r²SCAN run on SrMg2Au2Zn2 in R-3m finished: N(E_F) including spin-orbit coupling = 0.47 per eV per atom